{"formula": "reaction Ru(acac)2(CO)2* → Ru(acac)2(CO)* + CO* on Ru(10-15) precovered with 1.2 acac per nm²", "case": "1.69 nm² cell, acac: acetylacetonate", "xc": "harmonic transition-state theory on optB88-vdW//rev-vdW-DF2", "remark": "the same calculation in rev-vdW-DF2 missed its lab check on clean surfaces' barriers; any barrier to entering the layer is left out; may be too fast, as any rise to the separated fragments isn't counted", "log₁₀ of the reaction probability per gas-surface collision at 300 °C, without blocking by the layer": 0.0}